Computed values

| Compound | Space group | Theory | Remark | Result |
|---|---|---|---|---|
| CaCo₂P₄O₁₄ | P1 | r2SCAN+U | - | stiffness coefficient c45 -4.3 GPa; stiffness coefficient c46 6.0 GPa; stiffness coefficient c56 -1.5 GPa |
| BaNiPuS3 | Cmcm | r2SCAN | - | ρ × λ (worst axis) 577 ×10⁻¹⁶ Ω m²; transport spin polarization 100 % |
| Hg | Im-3m | r2SCAN | - | ε″ (interband, 3 eV) 20; ε″ (interband, 5 eV) 2.5 |
| ZnCu₅O₈ | F-43m | r2SCAN | - | formation enthalpy -0.78 eV per atom |
| Ga₄RhFeY₂ | Amm2 | r2SCAN | - | ωp 2.22 eV; rms electron group velocity at EF 2.81 ×10⁵ m/s; ρλ 31.2 ×10⁻¹⁶ Ω m²; minimum unscreened plasma frequency 1.85 eV; maximum Drude plasma frequency 2.66 eV; resistivity–mean free path product along the best axis 22.0 ×10⁻¹⁶ Ω m² |
| FeZr₆Si₂ | P-62m | r2SCAN | - | magnon band width 146 meV |
| RhMgNa₂F₈ | Cmmm | HSE06 | - | calculated Eg 2.26 eV |
| ZrScLa₂O | P4/mmm | r2SCAN | - | average Bader volume of La 27.2 Å3; average Bader volume of Sc 17.0 Å3; average Bader volume of Zr 35.1 Å3; average Bader volume of O 12.8 Å3 |
| Sn₃CoY₃ | C2/m | r2SCAN | - | D(EF) 0.56 per eV per atom |
| Rh₅Hf₄Y | P4/mmm | r2SCAN | - | average Bader volume of Y 15.7 Å3; average Bader volume of Hf 13.1 Å3; average Bader volume of Rh 22.2 Å3 |
| Y2CoIrZn | Imm2 | r2SCAN | - | volume per atom 19.3 Å³/atom |
| Sr4NbVO8 | Cmmm | r2SCAN+U | - | formation enthalpy -3.15 eV per atom |
| TiCoBi | F-43m | r2SCAN+SOC | - | energy separation between the VBM and the split-off band 0.15 eV; valence-band spin splitting 0.00 meV; conduction-band spin splitting Δc 29 meV; spin-splitting coefficient αCB 0.24 eV Å |
| GaCuPtTi | F-43m | r2SCAN | elastically unstable | density 10.9 g/cc |
| Zn₂AuCu₅ | Pbam | r2SCAN | - | ε″ (interband, 3 eV) 8.3; ε″ (interband, 5 eV) 5.4 |
| SrFeC₂O₆ | P-1 | r2SCAN+U | - | calculated direct band gap 3.30 eV |